First-principles data

At the PBE level, ScPb2NbO6 (space group Pmm2) (-1% biaxial strain in the (010) plane) (remark: doubtful) shows a mean electron effective mass of 0.78 m_e.

According to mBJ, MgZn2O3 (space group Cmc21) has a mean electron effective mass of 0.39 m_e.

At the LDA level, monoclinic SbPO5 (space group C2/c, no. 15) (under +1.2% shear between [010] and [100]) shows a mean electron effective mass of 0.66 m_e.

At the PBEsol level, monoclinic GaAlO3 (-0.8% [100] uniaxial strain) shows a mean electron effective mass of 0.31 m_e.

At the PBE level, trigonal ZnCd2Se2Te (space group P3m1, no. 156) shows a mean electron effective mass of 0.06 m_e.

At the r2SCAN+D3(BJ) level, monoclinic Mo4S3Se4Te (space group Cm, no. 8) (+0.8% [010] uniaxial strain) shows a mean electron effective mass of 0.67 m_e.

At the PBE+D3(BJ)-ATM level, Cu3NbSe3S (space group R3m) (+2% biaxial strain in the (11-20) plane) shows a mean electron effective mass of 1.11 m_e.

At the PBE level, Cs2LiBiBr6 (space group P4/mmm) shows a mean electron effective mass of 0.20 m_e.